DFT results

RPBE ΔSCF on r2SCAN+rVV10 geometries gives a surface Mo atom (bonded to 2 O and 10 Mo, and to C of the adsorbate; 1.1 Å below the adsorbate-free surface's top heavy atom; one of 2 alike) beside intact adsorbed tricarbonyl(2,3-dimethylbutadiene)ruthenium on Mo(110) with half a monolayer of O adsorbed at three-fold hollows in a (2×1) pattern (surface concentration Γ = 0.89 nm⁻²) (remark: its lab check passed, but had no case like this; at best metastable, as a reacted form is lower) a core-level Mo 3d5/2 binding energy (from the Fermi level, calibrated to one measured line) of 228.13 eV and a core-level Mo 3d5/2 binding-energy shift (relative to the substrate's own line) of 0.24 eV.